{"formula": "Co2Pt2NiRh2", "sg": "Pm", "xc": "SevenNet-l3i5 (machine-learned potential)", "polycrystalline shear modulus in the Voigt-Reuss-Hill approximation [GPa]": 74.15, "Young's modulus (Voigt–Reuss–Hill average) [GPa]": 201.8, "maximum phonon frequency at Γ (simulation cell) [cm^-1]": 298.5, "enthalpy of mixing ΔH_mix from the R3m end members Co2Pt2Ni3 and Co2Pt2Rh3 [meV per atom]": 1.88, "Poisson's ratio (Voigt–Reuss–Hill average)": 0.361, "longitudinal wave speed cL in a polycrystal [km s⁻¹]": 4.986}
{"formula": "BeSe2", "sg": "Pa-3", "xc": "PBEsol", "polycrystalline shear modulus in the Voigt-Reuss-Hill approximation [GPa]": 53.65, "Young's modulus (Voigt–Reuss–Hill average) [GPa]": 131.4, "elastic stiffness c11 [GPa]": 126.5, "elastic stiffness c12 [GPa]": 56.05, "elastic stiffness c44 [GPa]": 71.14, "Poisson's ratio (Voigt–Reuss–Hill average)": 0.225}
{"formula": "K2IrO4", "sg": "C2/m", "xc": "SevenNet-0 (machine-learned potential)", "polycrystalline shear modulus in the Voigt-Reuss-Hill approximation [GPa]": 23.53, "Young's modulus (Voigt–Reuss–Hill average) [GPa]": 60.59, "Poisson's ratio (Voigt–Reuss–Hill average)": 0.287, "longitudinal wave speed cL in a polycrystal [km s⁻¹]": 3.897, "transverse sound velocity vt of the polycrystalline aggregate [km s⁻¹]": 2.129, "Debye temperature derived from elastic moduli [K]": 284.9}
{"formula": "LaLu3Ni4Sn2", "sg": "Amm2", "xc": "PET-OMat-S (machine-learned potential)", "polycrystalline shear modulus in the Voigt-Reuss-Hill approximation [GPa]": 37.44, "Young's modulus (Voigt–Reuss–Hill average) [GPa]": 97.95, "maximum phonon frequency at Γ (simulation cell) [cm^-1]": 198.7, "enthalpy of mixing ΔH_mix from the P4/mbm end members La2Ni2Sn and Lu2Ni2Sn [meV per atom]": 17.48, "Poisson's ratio (Voigt–Reuss–Hill average)": 0.308, "longitudinal wave speed cL in a polycrystal [km s⁻¹]": 3.748}
{"formula": "LaSc2Ga4", "sg": "Immm", "xc": "PET-MAD-S 1.6 (machine-learned potential)", "polycrystalline shear modulus in the Voigt-Reuss-Hill approximation [GPa]": 46.18, "Young's modulus (Voigt–Reuss–Hill average) [GPa]": 112.6, "Poisson's ratio (Voigt–Reuss–Hill average)": 0.220, "longitudinal wave speed cL in a polycrystal [km s⁻¹]": 4.810, "transverse sound velocity vt of the polycrystalline aggregate [km s⁻¹]": 2.884, "Debye temperature derived from elastic moduli [K]": 340.6}
{"formula": "IrCo4Ag3", "sg": "P3m1", "xc": "SevenNet-l3i5 (machine-learned potential)", "polycrystalline shear modulus in the Voigt-Reuss-Hill approximation [GPa]": 37.81, "Young's modulus (Voigt–Reuss–Hill average) [GPa]": 104.8, "elastic stiffness c11 [GPa]": 236.9, "elastic stiffness c12 [GPa]": 145.2, "elastic stiffness c13 [GPa]": 107.2, "elastic stiffness c33 [GPa]": 202.5}
{"formula": "Ag2In2Sn", "sg": "P4/mbm", "xc": "MACE-MPA-0 (machine-learned potential)", "polycrystalline shear modulus in the Voigt-Reuss-Hill approximation [GPa]": 7.78, "Young's modulus (Voigt–Reuss–Hill average) [GPa]": 22.15, "elastic stiffness c11 [GPa]": 60.59, "elastic stiffness c12 [GPa]": 51.71, "elastic stiffness c13 [GPa]": 42.66, "elastic stiffness c33 [GPa]": 48.61}
{"formula": "Ti6V6Cr2Cu", "sg": "Fmmm", "xc": "MACE-MPA-0 (machine-learned potential)", "polycrystalline shear modulus in the Voigt-Reuss-Hill approximation [GPa]": 27.76, "Young's modulus (Voigt–Reuss–Hill average) [GPa]": 77.48, "maximum phonon frequency at Γ (simulation cell) [cm^-1]": 233.7, "Poisson's ratio (Voigt–Reuss–Hill average)": 0.396, "longitudinal wave speed cL in a polycrystal [km s⁻¹]": 5.214, "transverse sound velocity vt of the polycrystalline aggregate [km s⁻¹]": 2.166}
{"formula": "LaMoO4", "sg": "C2/c", "xc": "PET-OMat-S (machine-learned potential)", "polycrystalline shear modulus in the Voigt-Reuss-Hill approximation [GPa]": 52.99, "Young's modulus (Voigt–Reuss–Hill average) [GPa]": 138.9, "Poisson's ratio (Voigt–Reuss–Hill average)": 0.310, "longitudinal wave speed cL in a polycrystal [km s⁻¹]": 5.702, "transverse sound velocity vt of the polycrystalline aggregate [km s⁻¹]": 2.991, "Debye temperature derived from elastic moduli [K]": 413.6}
{"formula": "HfZr2AlN", "sg": "Cmcm", "xc": "PET-OMAD-S (machine-learned potential)", "polycrystalline shear modulus in the Voigt-Reuss-Hill approximation [GPa]": 76.88, "Young's modulus (Voigt–Reuss–Hill average) [GPa]": 192.2, "maximum phonon frequency at Γ (simulation cell) [cm^-1]": 528.4, "enthalpy of mixing ΔH_mix from the Cmcm end members Hf3AlN and Zr3AlN [meV per atom]": 2.860, "Poisson's ratio (Voigt–Reuss–Hill average)": 0.250, "longitudinal wave speed cL in a polycrystal [km s⁻¹]": 5.398}
{"formula": "LaNi4Si2", "sg": "I4/mcm", "xc": "PET-OMat-S (machine-learned potential)", "polycrystalline shear modulus in the Voigt-Reuss-Hill approximation [GPa]": 28.05, "Young's modulus (Voigt–Reuss–Hill average) [GPa]": 79.00, "elastic stiffness c11 [GPa]": 242.3, "elastic stiffness c12 [GPa]": 110.1, "elastic stiffness c13 [GPa]": 72.85, "elastic stiffness c33 [GPa]": 296.9}
{"formula": "Zr4PdPt3In8", "sg": "I4/mmm", "xc": "PET-OMat-S (machine-learned potential)", "polycrystalline shear modulus in the Voigt-Reuss-Hill approximation [GPa]": 34.95, "Young's modulus (Voigt–Reuss–Hill average) [GPa]": 94.64, "maximum phonon frequency at Γ (simulation cell) [cm^-1]": 182.2, "enthalpy of mixing ΔH_mix from the P4/mmm end members ZrPdIn2 and ZrPtIn2 [meV per atom]": -3.466, "Poisson's ratio (Voigt–Reuss–Hill average)": 0.354, "longitudinal wave speed cL in a polycrystal [km s⁻¹]": 3.894}
{"formula": "CaSnS2", "sg": "P4/mmm", "xc": "PBEsol", "polycrystalline shear modulus in the Voigt-Reuss-Hill approximation [GPa]": 33.05, "Young's modulus (Voigt–Reuss–Hill average) [GPa]": 84.13, "elastic stiffness c11 [GPa]": 108.9, "elastic stiffness c12 [GPa]": 56.54, "elastic stiffness c13 [GPa]": 19.94, "elastic stiffness c33 [GPa]": 144.5}
{"formula": "CoVO4", "sg": "C2/m", "xc": "PBEsol", "polycrystalline shear modulus in the Voigt-Reuss-Hill approximation [GPa]": 85.06, "Young's modulus (Voigt–Reuss–Hill average) [GPa]": 222.8, "Poisson's ratio (Voigt–Reuss–Hill average)": 0.309, "longitudinal wave speed cL in a polycrystal [km s⁻¹]": 8.179, "transverse sound velocity vt of the polycrystalline aggregate [km s⁻¹]": 4.296}
{"formula": "CuSbSF2", "sg": "Cmcm", "xc": "PET-MAD-S 1.6 (machine-learned potential)", "polycrystalline shear modulus in the Voigt-Reuss-Hill approximation [GPa]": 12.53, "Young's modulus (Voigt–Reuss–Hill average) [GPa]": 34.13, "maximum phonon frequency at Γ (simulation cell) [cm^-1]": 439.2, "Poisson's ratio (Voigt–Reuss–Hill average)": 0.362, "longitudinal wave speed cL in a polycrystal [km s⁻¹]": 3.441, "transverse sound velocity vt of the polycrystalline aggregate [km s⁻¹]": 1.599}
{"formula": "Ti3MoCo2", "sg": "P4/mmm", "xc": "MACE-MPA-0 (machine-learned potential)", "polycrystalline shear modulus in the Voigt-Reuss-Hill approximation [GPa]": 47.50, "Young's modulus (Voigt–Reuss–Hill average) [GPa]": 130.0, "elastic stiffness c11 [GPa]": 246.0, "elastic stiffness c12 [GPa]": 139.6, "elastic stiffness c13 [GPa]": 117.7, "elastic stiffness c33 [GPa]": 242.6}